Calculated properties

Calculations on CsLuCdTe3 (Cmcm) with AMSET (on r2SCAN's bands) yield a mobility of electrons in the cell of 16.7 cm²/(V s) and a mobility of holes in the cell of 22.5 cm²/(V s).

With AMSET (on r2SCAN's bands), we obtain for chalcopyrite magnesium silicon arsenide (I-42d, #122) a mobility of electrons in the cell of 385.2 cm²/(V s) and a mobility of holes in the cell of 308.2 cm²/(V s).

Calculations on Bi3InSe6 (R3m, #160) with AMSET (on r2SCAN's bands) yield a mobility of electrons in the cell of 175.3 cm²/(V s) and a mobility of holes in the cell of 56.6 cm²/(V s).

Calculations on ZnGaAsS (R3m, #160) with AMSET (on r2SCAN's bands) yield a mobility of electrons in the cell of 824.5 cm²/(V s) and a mobility of holes in the cell of 227.1 cm²/(V s).

Calculations on Cd4BeTe5 (Imm2, #44) (light: lamp, lifetime: 1, gap: HSE06, bands: semilocal) with AMSET (on r2SCAN's bands) yield a mobility of electrons in the cell of 464.4 cm²/(V s) and a mobility of holes in the cell of 73.2 cm²/(V s).

With a device simulation on DFT inputs, we obtain for KSi3As3 (Pbam) (light: 520, lifetime: 1, gap: HSE06, bands: semilocal, electron mobility: 5100, hole mobility: 4300) (remark: with an input set by hand) a mobility of electrons in the cell of 5100.0 cm²/(V s) and a mobility of holes in the cell of 4300.0 cm²/(V s).

Calculations on InSe3 (P1, #1) with AMSET (on r2SCAN's bands) yield a mobility of electrons in the cell of 67.2 cm²/(V s) and a mobility of holes in the cell of 5.7 cm²/(V s).

With AMSET (on r2SCAN's bands), we obtain for LaGaTe2 (P2_1/m, #11) a mobility of electrons in the cell of 58.0 cm²/(V s) and a mobility of holes in the cell of 94.1 cm²/(V s).

With AMSET (on r2SCAN's bands), we obtain for CdAlAsSe (R3m, #160) a mobility of electrons in the cell of 653.1 cm²/(V s) and a mobility of holes in the cell of 79.9 cm²/(V s).

With AMSET (on r2SCAN's bands), we obtain for Na2GeS3 (P21/c) a mobility of electrons in the cell of 7.2 cm²/(V s) and a mobility of holes in the cell of 7.4 cm²/(V s).

With AMSET (on r2SCAN's bands), we obtain for Cs2In2As2O (C2/m, #12) a mobility of electrons in the cell of 82.3 cm²/(V s) and a mobility of holes in the cell of 8.8 cm²/(V s).

Calculations on BeGeAs2 (I-42d) with AMSET (on r2SCAN's bands) yield a mobility of electrons in the cell of 681.9 cm²/(V s) and a mobility of holes in the cell of 583.2 cm²/(V s).

Calculations on Mg3ZnTe4 (P-43m) with AMSET (on r2SCAN's bands) yield a mobility of electrons in the cell of 181.5 cm²/(V s) and a mobility of holes in the cell of 24.8 cm²/(V s).

With AMSET (on r2SCAN's bands), we obtain for ordered Ga0.75Al0.25P (I-42m, #121) a mobility of electrons in the cell of 422.5 cm²/(V s) and a mobility of holes in the cell of 215.4 cm²/(V s).

With AMSET (on r2SCAN's bands), we obtain for Cd2ZnS3 (Cmc21) (light: lamp, lifetime: 1, gap: HSE06, bands: semilocal) a mobility of electrons in the cell of 254.7 cm²/(V s) and a mobility of holes in the cell of 15.0 cm²/(V s).

With AMSET (on r2SCAN's bands), we obtain for AgCd2AlS4 (Pmn2_1, #31) (light: 638, lifetime: 1, gap: HSE06, bands: semilocal) a mobility of electrons in the cell of 174.2 cm²/(V s) and a mobility of holes in the cell of 7.3 cm²/(V s).

With AMSET (on r2SCAN's bands), we obtain for Ba2SiSe4 (P2_1/m, #11) a mobility of electrons in the cell of 9.1 cm²/(V s) and a mobility of holes in the cell of 8.4 cm²/(V s).

Calculations on BeCdSn2P4 (I-4) with AMSET (on r2SCAN's bands) yield a mobility of electrons in the cell of 618.4 cm²/(V s) and a mobility of holes in the cell of 296.2 cm²/(V s).

Calculations on Zn2Sn2SbP3 (C2, #5) with AMSET (on r2SCAN's bands) yield a mobility of electrons in the cell of 4266.3 cm²/(V s) and a mobility of holes in the cell of 541.0 cm²/(V s).

Calculations on germanium ditelluride (I-42d, #122) with AMSET (on r2SCAN's bands) yield a mobility of electrons in the cell of 74.5 cm²/(V s) and a mobility of holes in the cell of 68.0 cm²/(V s).

Calculations on Ti2SnO6 (Pbcn, #60) (light: sun, lifetime: 1, gap: HSE06, bands: semilocal) with AMSET (on r2SCAN+U's bands) yield a mobility of electrons in the cell of 18.3 cm²/(V s) and a mobility of holes in the cell of 13.9 cm²/(V s).

Calculations on Bi3SbS6 (P2_1/m, #11) (light: 450, lifetime: 1, gap: HSE06, bands: semilocal) with AMSET (on r2SCAN's bands) yield a mobility of electrons in the cell of 23.6 cm²/(V s) and a mobility of holes in the cell of 5.4 cm²/(V s).

With AMSET (on r2SCAN's bands), we obtain for PtSe (P4_2/mmc, #131) a mobility of electrons in the cell of 98.4 cm²/(V s) and a mobility of holes in the cell of 93.3 cm²/(V s).

Calculations on half-Heusler TiPtSn with AMSET (on r2SCAN's bands) yield a mobility of electrons in the cell of 97.0 cm²/(V s) and a mobility of holes in the cell of 49.3 cm²/(V s).

Calculations on SnAs2S6 (R3, #146) with AMSET (on r2SCAN's bands) yield a mobility of electrons in the cell of 86.2 cm²/(V s) and a mobility of holes in the cell of 5.1 cm²/(V s).

Calculations on BaSiP2 (I-42d, #122) (light: 638, lifetime: 1, gap: HSE06, bands: semilocal) with AMSET (on r2SCAN's bands) yield a mobility of electrons in the cell of 57.4 cm²/(V s) and a mobility of holes in the cell of 39.3 cm²/(V s).

With AMSET (on r2SCAN's bands), we obtain for ordered Ga0.2Al0.8Sb (Imm2, #44) a mobility of electrons in the cell of 893.4 cm²/(V s) and a mobility of holes in the cell of 624.5 cm²/(V s).

Calculations on chalcopyrite copper gallium selenide (I-42d, #122) with AMSET (on r2SCAN's bands) yield a mobility of electrons in the cell of 1905.3 cm²/(V s) and a mobility of holes in the cell of 95.3 cm²/(V s).

With AMSET (on r2SCAN's bands), we obtain for irarsite (IrAsS) (P2_13, #198) (light: lamp, lifetime: 1, gap: G0W0, bands: semilocal) a mobility of electrons in the cell of 190.2 cm²/(V s) and a mobility of holes in the cell of 173.4 cm²/(V s).

Calculations on chalcopyrite ZnSiAs2 (I-42d) (light: sun, lifetime: 1, gap: HSE06, bands: semilocal) with AMSET (on r2SCAN's bands) yield a mobility of electrons in the cell of 496.4 cm²/(V s) and a mobility of holes in the cell of 462.2 cm²/(V s).

Calculations on antifluorite Mg2Ge (Fm-3m) (light: 638, lifetime: 1, gap: G0W0, bands: semilocal) with AMSET (on r2SCAN's bands) yield a mobility of electrons in the cell of 320.7 cm²/(V s) and a mobility of holes in the cell of 132.9 cm²/(V s).

With AMSET (on r2SCAN's bands), we obtain for GaAl2As3 (Cc, #9) a mobility of electrons in the cell of 387.9 cm²/(V s) and a mobility of holes in the cell of 196.0 cm²/(V s).